Simulation summary

Calculations on vanadium replacing Si complexed with a C vacancy in 4H-SiC (space group P63mc) (4H polytype, charge -2, spin 1/2, on the hexagonal site of C and the quasi-cubic site of Si, about Cs symmetry) with HSE yield a total carbon spin population of -0.04 electrons, a total silicon spin population of -0.16 electrons and a total vanadium spin population of 1.20 electrons.